Crystal & Space group & Case & Theory & Remark & Result \\
\hline
RbSbTe₂ & R3m, #160 & - & vdW-DF2 & without LO-TO splitting & top zone-centre optical mode 136 cm⁻¹ \\
CdTiTeO6 & P-31m & - & TM & doubtful: it includes the strain energy of another functional's geometry & total energy with respect to the P312-ordered phase 198.0 meV atom⁻¹ \\
Na2SnCl4 & Cmmm & on the lattice of Na2SnBr4 & DD-RSH-CAM & - & calculated minimum direct energy gap 5.521 eV \\
Mo₃CAs & Cmcm, #63 & - & DFT-r2SCAN & - & longest Mo–X distance (X = first-shell neighbor) 2.125 Å \\
Ir2Ni2GeSi & P4mm & - & r2SCAN-L & - & heat of formation -0.28 eV/atom \\
NaPbCoH₆ & Cm, #8 & - & DFT-PBEsol & doubtful & direction-averaged hole mass m_h (harmonic mean) 1.480 m0 \\
Zn3STe2 & C222 & -2.25% biaxial strain in the (001) plane, other dimensions held & DFT-r2SCAN & - & calculated bandgap energy 0.90 eV \\
CsRb₂Ag₃As₂ & R3̄m, #166 & (0001) in-plane biaxial strain of -3% & DD-RSH-CAM & - & calculated minimum direct energy gap 2.183 eV \\
HfSnPtS₆ & P3̄1m, #162 & - & revPBE0 & - & calculated bandgap energy 2.98 eV \\
Cu₂MoSe₄ & I4̄2m, #121 & +3.6% shear, axes [100] and [001] & r2SCAN+rVV10 & - & E_onset (α = 10 μm⁻¹) 1.626 eV; R at 589 nm 34.52 %; n at 589 nm 3.341; extinction coefficient at 589 nm 1.251; n at 193 nm 1.615; extinction coefficient at 193 nm 1.000 \\
CuGeP₂ & Pmm2, #25 & - & SevenNet-0 (machine-learned potential) & - & total energy with respect to the I4̄2d-ordered phase -4.339 meV atom⁻¹ \\
Ti₂W₇ & P3̄m1, #164 & ε_[11̄00] = +2.4%, uniaxial & DFT-r2SCAN & - & average transverse strain -0.843 % \\